According to r2SCAN meta-GGA, Ir2HfSi (space group No. 62) (partner: Ni(001)) has a r2SCAN work of adhesion to Ni(001) of 3.85 J/m^2, a wetting ratio Wad/2γ with Ni(001) (r²SCAN) of 0.75 and a r2SCAN interface energy with Ni(001) of 1.00 J/m^2.